Simulation summary

With mBEEF, we obtain for the (100) surface of Ag2In3 [P4/mbm] (3.7 Å film) (remark: doubtful) a work function φ of 3.98 eV.
With DFT (PBEsol), we obtain for a (001) film of Y2Sb (about 8 Å thick, with Er for the outermost Y) a work function φ of 2.57 eV.
Calculations on a 2D form of TaHfS2Se2 [Cm] (2 layers) with HSE06+D3(BJ) (remark: doubtful) yield a work function φ of 4.92 eV.
With DFT-LDA, we obtain for the (110) surface of RhSn4 [Ccce] (11.1 Å film) a work function φ of 4.45 eV.
With WC, we obtain for the Pb_As defect (site 2 of 2) in a sheet of As2S2Se (1 in 8) (remark: doubtful) a work function φ of 5.53 eV.
Calculations on a (010) film of FePd5 (about 11 Å thick, with Ni for the outermost Pd) with HSE03 (remark: doubtful: the result may owe much to the strain of another method's geometry) yield a work function φ of 3.80 eV.
With DFT (r2SCAN), we obtain for PdTi5(100) [Cmmm] (8.7 Å film) a work function φ of 4.23 eV.
Calculations on Ni2CoTa(100) [I-4m2] (3.6 Å film) with DFT (PBEsol) yield a work function φ of 4.45 eV.
With optB88-vdW, we obtain for In4ZrSc5(101) [P4/mmm] (9.7 Å film) a work function φ of 3.65 eV.
With DFT (r2SCAN), we obtain for the (110) surface of PdAl2 [Fm-3m] (6.2 Å film) a work function φ of 4.50 eV.
With optPBE-vdW, we obtain for V2Ti2HfN5(110) [I4/mmm] (8.5 Å film) a work function φ of 3.16 eV.
With DFT (PBEsol), we obtain for CuZr4C2N(11-20) [R-3m] (4.9 Å film) a work function φ of 3.22 eV.
With OFR2, we obtain for InAg2(001) [Cmcm] (12.0 Å film) a work function φ of 4.22 eV.
Calculations on Al3Cu8(100) [C2/m] (11.9 Å film) with DFT-LDA yield a work function φ of 4.70 eV.
Calculations on the (11-20) surface of Ti2GaC [R-3m] (9.1 Å film) with hybrid DFT (HSE06) yield a work function φ of 3.23 eV.
With DFT (r2SCAN), we obtain for GaCuPdCa(11-20) [R3m] (8.6 Å film) a work function φ of 3.90 eV.
Calculations on Zn2NiSc3(010) [Cmmm] (6.9 Å film) with DFT (r2SCAN) yield a work function φ of 4.00 eV.
With r²SCAN+rVV10, we obtain for the (10-10) surface of Ni2Cu7 [P-31m] (15.0 Å film) a work function φ of 4.44 eV.
Calculations on Ga2IrSc(001) [P2_1/m] (9.6 Å film) with WC yield a work function φ of 3.47 eV.
With DFT-LDA, we obtain for Al4CoY2Ge2(101) [I4/mmm] (8.0 Å film) a work function φ of 4.06 eV.
Calculations on HfNi2Ge2(100) [P4/nmm] (7.5 Å film) with DFT (PBEsol) yield a work function φ of 4.44 eV.
With vdW-DF3-opt1, we obtain for a 2D form of SnWS4 [Pmmn] (2 layers) a work function φ of 6.08 eV.
With DFT-LDA, we obtain for SnAg3Mg4(11-20) [R-3m] (11.8 Å film) a work function φ of 3.87 eV.
With DFT-LDA, we obtain for the In_Sn defect in a sheet of SnO2 (tin dioxide) (1 in 12) a work function φ of 8.54 eV.
Calculations on the (100) surface of Zr2AuAl2 [P4/mbm] (16.4 Å film) with HISS+SOC yield a work function φ of 3.84 eV.
Calculations on Pt2Nb(110) [I4/mmm] (9.6 Å film) with HISS yield a work function φ of 4.95 eV.
With DFT (PBEsol), we obtain for InAg5Au4(100) [C2/m] (21.7 Å film) (remark: doubtful: the k-mesh, or the interpolation on it, may be too coarse) a work function φ of 4.56 eV.
With vdW-DF, we obtain for AlPd2ScSr(100) [I-4m2] (4.3 Å film) a work function φ of 2.27 eV.
Calculations on a (110) slab of InPd8 (about 12 Å thick ({100} on the underlying cubic axes), with Cu for the outermost Pd) with DFT (r2SCAN) yield a work function φ of 4.29 eV.
Calculations on the neutral v_V defect in a sheet of V2TiSe6 (27-atom cell) with DFT (PBEsol) yield a work function φ of 5.29 eV.
Calculations on GaIrTiMg(110) [F-43m] (15.3 Å film) with GAM yield a work function φ of 3.84 eV.
With HISS, we obtain for the (001) surface of PtCuZn3 [C2/c] (4.3 Å film) a work function φ of 4.58 eV.